First-principles data

We ran DFT-PBEsol on HInO2 (space group Pmn21, #31) (+3% strain along [001], no Poisson relaxation) and found that its nearest-neighbor distance averaged over all atoms is 1.440 Å, its shortest O nearest-neighbour distance is 1.068 Å and its maximum first-shell bond length around oxygen is 1.465 Å.
When ordered Sc0.5In0.25Al0.25N (space group C2/m, #12) (+2.25% [010]/[100] shear strain) is calculated with DFT-PBE, the nearest-neighbor distance averaged over all atoms is 2.161 Å, the shortest N nearest-neighbour distance is 2.127 Å and the maximum first-shell bond length around nitrogen is 2.328 Å.